First-principles data

| formula | space group | case | method | result |
|---|---|---|---|---|
| orthorhombic HfTi3Mo2Ge4 | Amm2 | - | PET-OMat-S (machine-learned potential) | bulk modulus 153 GPa |
| tetragonal Mg5PdIn | P4/mmm | - | HSEsol | volume 20.8 Å³ per atom |
| trigonal YbBr2 | P-3m1 | - | HSE06+D3 | mean electron mass 0.32 electron masses |
| rhombohedral TaNb3Mo3Al | R3 | - | MACE-MPA-0 (machine-learned potential) | volume 17.0 Å³ per atom |
| rhombohedral Nb3V3RhGa | R3 | - | PET-OMat-S (machine-learned potential) | bulk modulus 174 GPa |
| cubic Co2P | Fm-3m | - | GGA-PBEsol | bulk modulus 248 GPa |
| orthorhombic Ag2Te3 | Fdd2 | - | optB88-vdW | density of states within about 0.2 eV of the Fermi level 0.065 states/eV per atom |
| trigonal FePtSe | P-3m1 | - | rev-vdW-DF2 | density of states within about 0.2 eV of the Fermi level 0.974 states/eV per atom; spin polarisation near the Fermi level 2.81 %; largest spin moment on one atom 1.717 μB |
| orthorhombic Sc4SiSe2S | Cmmm | - | HSE | density of states within about 0.4 eV of the Fermi level 0.321 states/eV per atom |
| orthorhombic MnSeO4 | Cmcm | biaxial ε_∥ = -0.75%, (001) plane | HSE | net moment 0.83 μB per atom |
| orthorhombic TlCrO2Cl2 | Pmm2 | FM | HSE | largest spin moment on one atom 2.672 μB |
| monoclinic Fe5Ge2 | C2/m | spin polarization neglected | r²SCAN | volume 11.0 Å³ per atom |